First-principles data

1. nitrogen on the oxygen site near the interface of a-SiO2 on a-InGaZnO4, d = 0.3 Å from interface 1 into a-SiO2, first shell 1 In / 1 Si / 1 Zn: HSE06 hybrid DFT (remark: one site in one model; a metastable level; includes a wider rearrangement of the stack; not converged with the cell's size; this method missed its lab check; includes rebonding) vertical level above valence band of amorphous InGaZnO4 (charge +1 to +2) -0.12 eV, relaxation energy after the vertical transition (charge +1 to +2) 1.45 eV, mass-weighted displacement ΔQ between the charge states (+2/+1) 19.7 amu^½ Å
2. interstitial O near the interface of amorphous HfO2 on amorphous InGaZnO4, 3.8 Å into the amorphous HfO2 from interface 1, bonded to 3 Hf at charge +2, bonded to 1 Ga + 2 Hf + 1 In at charge -2: HSE06 hybrid DFT (remark: one site in one model; a metastable level; the defect moves or rebonds away from this site; this method missed its lab check; includes rebonding) vertical level above valence band of amorphous InGaZnO4 (charge +1 to 0) 2.55 eV, relaxation energy after the vertical transition (charge +1 to 0) 1.43 eV, mass-weighted displacement ΔQ between the charge states (+1/0) 15.0 amu^½ Å